DFT results

formula	system	theory	remark	result
Sb:MgZnO2 (Pmc2₁) at [Sb] = 6.6×10²⁰ cm⁻³, i.e. 3.12% of the Zn sites	ordered alloy, periodic array of neutral dopants, at the undoped r2SCAN lattice, site symmetry m, no spin-orbit coupling	r2SCAN	the same calculation in HSE06 missed its lab check; another form is close in energy, and other methods may prefer it	Fermi level position with respect to the valence band edge (EF − Ev) 3.480 eV; energy upshift ΔE of the fundamental absorption edge 0.829 eV; electron effective mass from the plasma frequency 0.489 m_e; plasma energy Ep without background dielectric screening 1.37 eV
BP (F-43m) with Ge on 1.56% of the B sites (6.7×10²⁰ cm⁻³)	periodic array of neutral dopants, at the undoped r2SCAN lattice, no spin-orbit coupling	TASK on r2SCAN geometries	the same calculation in HSE06 missed its lab check	Fermi level position with respect to the valence band edge (EF − Ev) 1.601 eV; electron effective mass from the plasma frequency 0.350 m_e; plasma energy Ep without background dielectric screening 1.62 eV
R3m phase of InGaZnO4 with fluorine impurities occupying 1% of the oxygen lattice sites (4.9×10²⁰ per cm³)	crystal with Ga and Zn in separate layers, periodic array of neutral dopants, site beside 1 Ga and 3 Zn, at the undoped r2SCAN lattice, site symmetry 3m, no spin-orbit coupling	r2SCAN	the same calculation in HSE06 missed its lab check; another form is close in energy, and other methods may prefer it	Fermi level position with respect to the valence band edge (EF − Ev) 2.526 eV; energy upshift ΔE of the fundamental absorption edge 0.784 eV; electron effective mass from the plasma frequency 0.355 m_e; plasma energy Ep without background dielectric screening 1.38 eV
Cl-doped anatase TiO2 (I41/amd) with 3.12% of the O sites substituted (1.8×10²¹ cm⁻³)	periodic array of neutral dopants, at the undoped r2SCAN lattice, site symmetry m, no spin-orbit coupling	HSE06 on r2SCAN geometries	this method missed its lab check; the Fermi level is uncertain	Fermi level position with respect to the valence band edge (EF − Ev) 4.183 eV
In2O3 (Ia-3) with Se on 3.12% of the In sites (9.5×10²⁰ cm⁻³)	periodic array of neutral dopants, site beside 6 O, at the undoped r2SCAN lattice, site symmetry 1, no spin-orbit coupling	TASK on r2SCAN geometries	the same calculation in HSE06 missed its lab check; another form is close in energy, and other methods may prefer it	Fermi level position with respect to the valence band edge (EF − Ev) 3.756 eV; energy upshift ΔE of the fundamental absorption edge 1.101 eV; electron effective mass from the plasma frequency 0.418 m_e; plasma energy Ep without background dielectric screening 1.77 eV
bulk BP (F-43m) in which Te substitutes for 3.12% of the P (N_Te = 1.3×10²¹ cm⁻³)	periodic array of neutral dopants, at the undoped r2SCAN lattice, no spin-orbit coupling	r2SCAN	the same calculation in HSE06 missed its lab check	Fermi level position with respect to the valence band edge (EF − Ev) 1.662 eV; electron effective mass from the plasma frequency 0.416 m_e; plasma energy Ep without background dielectric screening 2.11 eV
R-3c α-Ga2O3 with 1.56% Ce_Ga (Ce concentration 6.5×10²⁰ cm⁻³)	periodic array of neutral dopants, at the undoped r2SCAN lattice, no spin-orbit coupling	LAK on r2SCAN geometries	the same calculation in HSE06 missed its lab check; dopant states pin the Fermi level, so the carrier count is an estimate	Fermi level position with respect to the valence band edge (EF − Ev) 4.170 eV
In-doped wurtzite CdSe (P6₃mc) with 6.25% of the Cd sites replaced by In (1.1×10²¹ cm⁻³)	periodic array of neutral dopants, at the undoped r2SCAN+rVV10 lattice, no spin-orbit coupling	HSE06 on r2SCAN geometries	this method missed its lab check; the Fermi level is uncertain	Fermi level position with respect to the valence band edge (EF − Ev) 2.713 eV; energy upshift ΔE of the fundamental absorption edge 1.219 eV
bulk AlP (F-43m) in which Si substitutes for 6.25% of the Al (N_Si = 1.5×10²¹ cm⁻³)	periodic array of neutral dopants, at the undoped r2SCAN lattice, no spin-orbit coupling	r2SCAN	the same calculation in HSE06 missed its lab check	Fermi level position with respect to the valence band edge (EF − Ev) 2.366 eV; electron effective mass from the plasma frequency 0.492 m_e; plasma energy Ep without background dielectric screening 2.06 eV
Ta-doped InGaZnO4 (R3m, 11.1% of Zn sites substituted, 1.4×10²¹ cm⁻³)	crystal with Ga and Zn in separate layers, periodic array of neutral dopants, at the undoped r2SCAN lattice, site symmetry m, no spin-orbit coupling	LAK on r2SCAN geometries	the same calculation in HSE06 missed its lab check; another form is close in energy, and other methods may prefer it	Fermi level position with respect to the valence band edge (EF − Ev) 3.923 eV; energy upshift ΔE of the fundamental absorption edge 1.946 eV; electron effective mass from the plasma frequency 0.628 m_e; plasma energy Ep without background dielectric screening 2.45 eV
bulk ZnTe (F-43m) in which I substitutes for 6.25% of the Te (N_I = 1.1×10²¹ cm⁻³)	periodic array of neutral dopants, at the undoped r2SCAN+rVV10 lattice, no spin-orbit coupling	r2SCAN	the same calculation in HSE06 missed its lab check; the sampled k-points may miss some valleys	Fermi level position with respect to the valence band edge (EF − Ev) 2.572 eV; energy upshift ΔE of the fundamental absorption edge 0.796 eV; electron effective mass from the plasma frequency 0.292 m_e; plasma energy Ep without background dielectric screening 2.29 eV
MgZnO2 (Pmc21) with In on 12.5% of the Zn sites (2.6×10²¹ cm⁻³)	ordered alloy, periodic array of neutral dopants, at the undoped r2SCAN lattice, no spin-orbit coupling	HSE06 on r2SCAN geometries	this method missed its lab check; the Fermi level is uncertain	Fermi level position with respect to the valence band edge (EF − Ev) 4.800 eV; energy upshift ΔE of the fundamental absorption edge 0.984 eV
F-43m GaAs containing 6.9×10²⁰ cm⁻³ of Hf_Ga defects (3.12% of Ga sites)	periodic array of neutral dopants, at the undoped r2SCAN lattice, no spin-orbit coupling	r2SCAN	the same calculation in HSE06 missed its lab check; the band is ill-defined, so it's taken as rigid; the sampled k-points may miss some valleys; dopant states pin the Fermi level, so the carrier count is an estimate	Fermi level position with respect to the valence band edge (EF − Ev) 1.445 eV; energy upshift ΔE of the fundamental absorption edge 0.542 eV
R3m phase of InGaZnO4 with tantalum impurities occupying 4% of the indium lattice sites (4.9×10²⁰ per cm³)	crystal with Ga and Zn in separate layers, periodic array of neutral dopants, at the undoped r2SCAN lattice, no spin-orbit coupling	TASK on r2SCAN geometries	the same calculation in HSE06 missed its lab check; the Fermi level is uncertain	Fermi level position with respect to the valence band edge (EF − Ev) 3.578 eV; energy upshift ΔE of the fundamental absorption edge 0.915 eV
BAs (F-43m) with S on 6.25% of the As sites (2.3×10²¹ cm⁻³)	periodic array of neutral dopants, at the undoped r2SCAN lattice, no spin-orbit coupling	r2SCAN	the same calculation in HSE06 missed its lab check; the Fermi level is uncertain	Fermi level position with respect to the valence band edge (EF − Ev) 1.783 eV
anatase TiO2 (I41/amd) doped with Sb on 1.56% of the Ti sites (4.6×10²⁰ cm⁻³)	periodic array of neutral dopants, at the undoped r2SCAN lattice, no spin-orbit coupling	r2SCAN	the same calculation in HSE06 missed its lab check	Fermi level position with respect to the valence band edge (EF − Ev) 2.810 eV; electron effective mass from the plasma frequency 0.788 m_e; plasma energy Ep without background dielectric screening 0.894 eV